We ran HSE06 + spin-orbit coupling on electrons as charge carriers in minyulite (KAl<sub>2</sub>(PO<sub>4</sub>)<sub>2</sub>F·4H<sub>2</sub>O) and found that its Seebeck coefficient at 900 K (doping 1e+18 per cm³) is -560 μV/K, its Seebeck coefficient at 900 K (doping 1e+19 per cm³) is -363 μV/K and its Seebeck coefficient at 900 K (doping 1e+20 per cm³) is -178 μV/K.
When electrons in RbPt2S3 (R-3m) is calculated with r2SCAN + spin-orbit coupling, the Seebeck coefficient at 900 K (doping 1e+18 per cm³) is -676 μV/K, the Seebeck coefficient at 900 K (doping 1e+19 per cm³) is -483 μV/K, the Seebeck coefficient at 900 K (doping 1e+20 per cm³) is -287 μV/K and the Seebeck coefficient at 900 K (doping 1e+21 per cm³) is -108 μV/K.
When mobile holes (h⁺) in L12 Pt<sub>3</sub>Pb is calculated with HSE06 + spin-orbit coupling, the Seebeck coefficient at 900 K (doping 1e+18 per cm³) is 15 μV/K, the Seebeck coefficient at 900 K (doping 1e+19 per cm³) is 16 μV/K, the Seebeck coefficient at 900 K (doping 1e+20 per cm³) is 22 μV/K and the Seebeck coefficient at 900 K (doping 1e+21 per cm³) is 69 μV/K.
When electrons in Zn2SiO4 (I-42m) is calculated with HSE06 + spin-orbit coupling, the Seebeck coefficient at 900 K (doping 1e+18 per cm³) is -513 μV/K, the Seebeck coefficient at 900 K (doping 1e+19 per cm³) is -317 μV/K and the Seebeck coefficient at 900 K (doping 1e+20 per cm³) is -139 μV/K.
We ran HSE06 + spin-orbit coupling on electrons as charge carriers in K<sub>2</sub>PbBe<sub>2</sub>F<sub>8</sub> (R-3m, no. 166) and found that its Seebeck coefficient at 900 K (doping 1e+18 per cm³) is -785 μV/K, its Seebeck coefficient at 900 K (doping 1e+19 per cm³) is -587 μV/K, its Seebeck coefficient at 900 K (doping 1e+20 per cm³) is -388 μV/K and its Seebeck coefficient at 900 K (doping 1e+21 per cm³) is -184 μV/K.
When mobile holes (h⁺) in SnGeSi<sub>2</sub> (I-42d, no. 122) is calculated with HSE06 + spin-orbit coupling, the Seebeck coefficient at 900 K (doping 1e+18 per cm³) is 560 μV/K, the Seebeck coefficient at 900 K (doping 1e+19 per cm³) is 404 μV/K, the Seebeck coefficient at 900 K (doping 1e+20 per cm³) is 221 μV/K and the Seebeck coefficient at 900 K (doping 1e+21 per cm³) is 89 μV/K.
When electrons as charge carriers in Y<sub>3</sub>BiO<sub>7</sub> (Cmcm, no. 63) is calculated with HSE06 + spin-orbit coupling, the Seebeck coefficient at 900 K (doping 1e+18 per cm³) is -589 μV/K, the Seebeck coefficient at 900 K (doping 1e+19 per cm³) is -392 μV/K, the Seebeck coefficient at 900 K (doping 1e+20 per cm³) is -204 μV/K and the Seebeck coefficient at 900 K (doping 1e+21 per cm³) is -63 μV/K.
When electrons in AgHg2AlTe4 (I-42m) is calculated with HSE06 + spin-orbit coupling, the Seebeck coefficient at 900 K (doping 1e+18 per cm³) is -321 μV/K, the Seebeck coefficient at 900 K (doping 1e+19 per cm³) is -163 μV/K and the Seebeck coefficient at 900 K (doping 1e+20 per cm³) is -100 μV/K.
When holes in SrCaGe (Pnma) is calculated with r2SCAN + spin-orbit coupling (remark: The undoped crystal's own electrons and holes change the coefficient by 10 μV/K or more up to 10¹⁸ per cm³ at 600 K and up to 10¹⁹ at 900 K, and the second set's often at heavier doping and lower temperature too. Those values, of which some even have their sign reversed, hang on the gap, and on giving electrons and holes the same relaxation time. r2SCAN usually makes a gap too narrow. HSE06 gives these bands a gap of 0.86 eV), the Seebeck coefficient at 900 K (doping 1e+18 per cm³) is -129 μV/K, the Seebeck coefficient at 900 K (doping 1e+19 per cm³) is 442 μV/K, the Seebeck coefficient at 900 K (doping 1e+20 per cm³) is 325 μV/K and the Seebeck coefficient at 900 K (doping 1e+21 per cm³) is 145 μV/K.
We ran r2SCAN + spin-orbit coupling on electrons as charge carriers in barite-type RbClO<sub>4</sub> and found that its Seebeck coefficient at 900 K (doping 1e+18 per cm³) is -565 μV/K, its Seebeck coefficient at 900 K (doping 1e+19 per cm³) is -368 μV/K and its Seebeck coefficient at 900 K (doping 1e+20 per cm³) is -181 μV/K.
We ran HSE06 + spin-orbit coupling on mobile holes (h⁺) in ZnTaO<sub>3</sub> (P-1, no. 2) and found that its Seebeck coefficient at 900 K (doping 1e+18 per cm³) is 738 μV/K, its Seebeck coefficient at 900 K (doping 1e+19 per cm³) is 540 μV/K, its Seebeck coefficient at 900 K (doping 1e+20 per cm³) is 343 μV/K and its Seebeck coefficient at 900 K (doping 1e+21 per cm³) is 157 μV/K.
We ran r2SCAN + spin-orbit coupling on electrons as charge carriers in YInF<sub>6</sub> (Fm-3m, no. 225) and found that its Seebeck coefficient at 900 K (doping 1e+18 per cm³) is -586 μV/K, its Seebeck coefficient at 900 K (doping 1e+19 per cm³) is -388 μV/K, its Seebeck coefficient at 900 K (doping 1e+20 per cm³) is -200 μV/K and its Seebeck coefficient at 900 K (doping 1e+21 per cm³) is -67 μV/K.
When electrons as charge carriers in AuBS<sub>2</sub> (C2/c, no. 15) is calculated with HSE06 + spin-orbit coupling, the Seebeck coefficient at 900 K (doping 1e+18 per cm³) is -763 μV/K, the Seebeck coefficient at 900 K (doping 1e+19 per cm³) is -565 μV/K, the Seebeck coefficient at 900 K (doping 1e+20 per cm³) is -367 μV/K and the Seebeck coefficient at 900 K (doping 1e+21 per cm³) is -169 μV/K.
When electrons as charge carriers in BiScTe<sub>3</sub> (R3m, no. 160) is calculated with r2SCAN + spin-orbit coupling (remark: The undoped crystal's own electrons and holes change the coefficient by 10 μV/K or more up to 10¹⁹ per cm³ at 300 K, up to 10¹⁹ at 600 K and up to 10²⁰ at 900 K, and the second set's often at heavier doping and lower temperature too. Those values, of which some even have their sign reversed, hang on the gap, and on giving electrons and holes the same relaxation time. r2SCAN usually makes a gap too narrow. HSE06 gives these bands a gap of 0.03 eV), the Seebeck coefficient at 900 K (doping 1e+18 per cm³) is 26 μV/K, the Seebeck coefficient at 900 K (doping 1e+19 per cm³) is -2 μV/K, the Seebeck coefficient at 900 K (doping 1e+20 per cm³) is -119 μV/K and the Seebeck coefficient at 900 K (doping 1e+21 per cm³) is -63 μV/K.
We ran HSE06 + spin-orbit coupling on electrons in CdZn4Se4S (Imm2) and found that its Seebeck coefficient at 900 K (doping 1e+18 per cm³) is -391 μV/K, its Seebeck coefficient at 900 K (doping 1e+19 per cm³) is -203 μV/K and its Seebeck coefficient at 900 K (doping 1e+20 per cm³) is -69 μV/K.
We ran r2SCAN + spin-orbit coupling on electrons in Cs2LiVS4 (Fddd) and found that its Seebeck coefficient at 900 K (doping 1e+18 per cm³) is -733 μV/K, its Seebeck coefficient at 900 K (doping 1e+19 per cm³) is -535 μV/K, its Seebeck coefficient at 900 K (doping 1e+20 per cm³) is -339 μV/K and its Seebeck coefficient at 900 K (doping 1e+21 per cm³) is -160 μV/K.
We ran r2SCAN + spin-orbit coupling on electrons as charge carriers in K<sub>2</sub>SrCr<sub>2</sub>O<sub>8</sub> (R-3m, no. 166) and found that its Seebeck coefficient at 900 K (doping 1e+18 per cm³) is -836 μV/K, its Seebeck coefficient at 900 K (doping 1e+19 per cm³) is -638 μV/K, its Seebeck coefficient at 900 K (doping 1e+20 per cm³) is -439 μV/K and its Seebeck coefficient at 900 K (doping 1e+21 per cm³) is -241 μV/K.
We ran r2SCAN + spin-orbit coupling on mobile holes (h⁺) in Ba<sub>2</sub>AuAs (Fm-3m, no. 225) (remark: The undoped crystal's own electrons and holes change the coefficient by 10 μV/K or more up to 10¹⁸ per cm³ at 600 K and up to 10¹⁹ at 900 K, and the second set's often at heavier doping and lower temperature too. Those values hang on the gap, and on giving electrons and holes the same relaxation time. r2SCAN usually makes a gap too narrow. HSE06 gives these bands a gap of 0.86 eV) and found that its Seebeck coefficient at 900 K (doping 1e+18 per cm³) is 28 μV/K, its Seebeck coefficient at 900 K (doping 1e+19 per cm³) is 480 μV/K, its Seebeck coefficient at 900 K (doping 1e+20 per cm³) is 336 μV/K and its Seebeck coefficient at 900 K (doping 1e+21 per cm³) is 155 μV/K.
We ran r2SCAN + spin-orbit coupling on electrons as charge carriers in Sr<sub>2</sub>AgCuO<sub>4</sub> (P4/mmm, no. 123) (remark: The undoped crystal's own electrons and holes change the coefficient by 10 μV/K or more up to 10²¹ per cm³ at 300 K, up to 10²¹ at 600 K and up to 10²¹ at 900 K, and the second set's often at heavier doping and lower temperature too. Those values, of which some even have their sign reversed, hang on the overlap, and on giving electrons and holes the same relaxation time. r2SCAN can close a real gap. HSE06 gives these bands no gap) and found that its Seebeck coefficient at 900 K (doping 1e+18 per cm³) is 18 μV/K, its Seebeck coefficient at 900 K (doping 1e+19 per cm³) is 18 μV/K, its Seebeck coefficient at 900 K (doping 1e+20 per cm³) is 18 μV/K and its Seebeck coefficient at 900 K (doping 1e+21 per cm³) is 19 μV/K.
We ran HSE06 + spin-orbit coupling on electrons as charge carriers in dmitryivanovite (CaAl<sub>2</sub>O<sub>4</sub>) and found that its Seebeck coefficient at 900 K (doping 1e+18 per cm³) is -528 μV/K, its Seebeck coefficient at 900 K (doping 1e+19 per cm³) is -331 μV/K and its Seebeck coefficient at 900 K (doping 1e+20 per cm³) is -152 μV/K.
We ran r2SCAN + spin-orbit coupling on electrons as charge carriers in cubic Rb<sub>2</sub>TeI<sub>6</sub> and found that its Seebeck coefficient at 900 K (doping 1e+18 per cm³) is -588 μV/K, its Seebeck coefficient at 900 K (doping 1e+19 per cm³) is -397 μV/K, its Seebeck coefficient at 900 K (doping 1e+20 per cm³) is -208 μV/K and its Seebeck coefficient at 900 K (doping 1e+21 per cm³) is -51 μV/K.
When electrons as charge carriers in CaSnF<sub>6</sub> (Fm-3m, no. 225) is calculated with HSE06 + spin-orbit coupling, the Seebeck coefficient at 900 K (doping 1e+18 per cm³) is -592 μV/K, the Seebeck coefficient at 900 K (doping 1e+19 per cm³) is -395 μV/K, the Seebeck coefficient at 900 K (doping 1e+20 per cm³) is -205 μV/K and the Seebeck coefficient at 900 K (doping 1e+21 per cm³) is -64 μV/K.
When holes in Sr2MgSbAs (Cmc21) is calculated with r2SCAN + spin-orbit coupling, the Seebeck coefficient at 900 K (doping 1e+18 per cm³) is 629 μV/K, the Seebeck coefficient at 900 K (doping 1e+19 per cm³) is 441 μV/K, the Seebeck coefficient at 900 K (doping 1e+20 per cm³) is 251 μV/K and the Seebeck coefficient at 900 K (doping 1e+21 per cm³) is 97 μV/K.
When electrons as charge carriers in InO (I4/mmm, no. 139) is calculated with r2SCAN + spin-orbit coupling, the Seebeck coefficient at 900 K (doping 1e+18 per cm³) is -417 μV/K, the Seebeck coefficient at 900 K (doping 1e+19 per cm³) is -228 μV/K and the Seebeck coefficient at 900 K (doping 1e+20 per cm³) is -82 μV/K.
When electrons as charge carriers in Li<sub>7</sub>NbO<sub>6</sub> (R3, no. 146) is calculated with r2SCAN + spin-orbit coupling (remark: The electrons are so heavy that they may hop rather than move in bands, which the calculation assumes), the Seebeck coefficient at 900 K (doping 1e+18 per cm³) is -866 μV/K, the Seebeck coefficient at 900 K (doping 1e+19 per cm³) is -667 μV/K, the Seebeck coefficient at 900 K (doping 1e+20 per cm³) is -469 μV/K and the Seebeck coefficient at 900 K (doping 1e+21 per cm³) is -270 μV/K.
We ran HSE06 + spin-orbit coupling on electrons in MgGa2SiAs4 (I-42m) and found that its Seebeck coefficient at 900 K (doping 1e+18 per cm³) is -509 μV/K, its Seebeck coefficient at 900 K (doping 1e+19 per cm³) is -316 μV/K and its Seebeck coefficient at 900 K (doping 1e+20 per cm³) is -154 μV/K.
When electrons as charge carriers in Y<sub>4</sub>N<sub>2</sub>Te<sub>2</sub>S (C2/m, no. 12) is calculated with HSE06 + spin-orbit coupling, the Seebeck coefficient at 900 K (doping 1e+18 per cm³) is -666 μV/K, the Seebeck coefficient at 900 K (doping 1e+19 per cm³) is -468 μV/K, the Seebeck coefficient at 900 K (doping 1e+20 per cm³) is -271 μV/K and the Seebeck coefficient at 900 K (doping 1e+21 per cm³) is -79 μV/K.
We ran HSE06 + spin-orbit coupling on electrons as charge carriers in rutile MgF<sub>2</sub> and found that its Seebeck coefficient at 900 K (doping 1e+18 per cm³) is -555 μV/K, its Seebeck coefficient at 900 K (doping 1e+19 per cm³) is -358 μV/K and its Seebeck coefficient at 900 K (doping 1e+20 per cm³) is -173 μV/K.
We ran HSE06 + spin-orbit coupling on mobile holes (h⁺) in La<sub>3</sub>PtGa<sub>5</sub>O<sub>14</sub> (P321, no. 150) (remark: The holes are so heavy that they may hop rather than move in bands, which the calculation assumes) and found that its Seebeck coefficient at 900 K (doping 1e+18 per cm³) is 764 μV/K, its Seebeck coefficient at 900 K (doping 1e+19 per cm³) is 565 μV/K, its Seebeck coefficient at 900 K (doping 1e+20 per cm³) is 366 μV/K and its Seebeck coefficient at 900 K (doping 1e+21 per cm³) is 159 μV/K.
When electrons in MgSn2O3 (Pnma) is calculated with HSE06 + spin-orbit coupling, the Seebeck coefficient at 900 K (doping 1e+18 per cm³) is -622 μV/K, the Seebeck coefficient at 900 K (doping 1e+19 per cm³) is -426 μV/K, the Seebeck coefficient at 900 K (doping 1e+20 per cm³) is -242 μV/K and the Seebeck coefficient at 900 K (doping 1e+21 per cm³) is -110 μV/K.
We ran HSE06 + spin-orbit coupling on electrons as charge carriers in BaCaAg<sub>2</sub>P<sub>2</sub> (P-3m1, no. 164) and found that its Seebeck coefficient at 900 K (doping 1e+18 per cm³) is 97 μV/K, its Seebeck coefficient at 900 K (doping 1e+19 per cm³) is -343 μV/K, its Seebeck coefficient at 900 K (doping 1e+20 per cm³) is -305 μV/K and its Seebeck coefficient at 900 K (doping 1e+21 per cm³) is -129 μV/K.
When mobile holes (h⁺) in CdSnAsP (Cc, no. 9) is calculated with r2SCAN + spin-orbit coupling (remark: The undoped crystal's own electrons and holes change the coefficient by 10 μV/K or more up to 10¹⁸ per cm³ at 600 K and up to 10¹⁹ at 900 K, and the second set's often at heavier doping and lower temperature too. Those values, of which some even have their sign reversed, hang on the gap, and on giving electrons and holes the same relaxation time. r2SCAN usually makes a gap too narrow. HSE06 gives these bands a gap of 0.74 eV), the Seebeck coefficient at 900 K (doping 1e+18 per cm³) is -59 μV/K, the Seebeck coefficient at 900 K (doping 1e+19 per cm³) is 387 μV/K, the Seebeck coefficient at 900 K (doping 1e+20 per cm³) is 266 μV/K and the Seebeck coefficient at 900 K (doping 1e+21 per cm³) is 117 μV/K.